Simulation summary

According to r2SCAN+rVV10//rev-vdW-DF2, the elementary step SiH₃CH₃* → CH₃* + SiH₃* over the Si termination of TaSi₂(101̄2) in the presence of preadsorbed iodine (6.5 atoms/nm²) (1.53 nm² of surface per periodic cell) (remark: the same calculation in rev-vdW-DF2 missed its lab check on clean surfaces' barriers; the barrier may be far too high, as the path may not begin at the reactant's lowest pose; the surface itself rearranges; the search may have missed a lower arrangement of the layer; only an estimate, as no saddle converged) has an energy of the transition state relative to the gas-phase reactant of 1.60 eV.
According to HSE06 ΔSCF on r2SCAN+rVV10 geometries, a Mo atom (in F5Mo; bonded to 5 F, and to O of the surface) of reacted MoF6 (split into F5MoO (with O from the slab, on In) and F (on In)) on fluorinated bixbyite In2O3(111), with 3.4 bridging F per nm² (coverage 0.56 per nm²) (remark: not checked against measurements; other products may be lower; less sure, as electrons probably drifted into a level that the hole pulls down; less sure for a transition metal in a compound) has a core-level Mo 3d5/2 binding-energy shift (relative to Mo bonded to 6 F in gaseous MoF6) of -4.19 eV.
According to PBE0-D3(BJ)/SMD//B3LYP-D4, the Ge-O bond-breaking reaction in wet etching of Ge silicate by aqueous HF (cluster model GeF₃-OSi(OH)₃) (associative attack at 1 molar etchant, with 3 more water molecules included explicitly) (remark: this method missed its lab check) has a Gibbs energy of the reactant complex relative to the separated reactants (25 °C) of 14.6 kJ/mol, a Gibbs energy of the first intermediate relative to the separated reactants (adduct, 25 °C) of -9.2 kJ/mol, a Gibbs energy of the second transition state relative to the separated reactants (Ge-F forms and H transfer, 25 °C) of -1.0 kJ/mol, a Gibbs energy of the second intermediate relative to the separated reactants (adduct, 25 °C) of -37.6 kJ/mol, a Gibbs energy of the third intermediate relative to the separated reactants (adduct, 25 °C) of -44.5 kJ/mol and a Gibbs energy of the fourth transition state relative to the separated reactants (Ge-O breaks and H transfer, 25 °C) of -5.7 kJ/mol.
According to LAK with a full core hole on r2SCAN geometries, an O atom (of a hydroxyl; neighbours In at 2.08 Å (which has 6 O), In at 2.29 Å (6 O), In at 2.51 Å (7 O); H at 0.982 Å; 0.98 Å from the defect) at interstitial H (charge +1; as a hydroxyl; nearest metals Zn at 2.5 Å, In at 2.5 Å, Ga at 2.7 Å, In at 2.7 Å and In at 2.9 Å) in amorphous In-Ga-Zn-O (In:Ga:Zn = 2:1:1) (broadening = 1 eV, energy calibrated to expt. ZnO peak) (remark: not checked against measurements; a learned potential made the glass; includes a lasting rearrangement of the glass) has a peak cross-section of the O K-edge absorption (1st of 2 peaks) of 0.79 Mb and a peak cross-section of the O K-edge absorption (2nd of 2 peaks) of 1.17 Mb.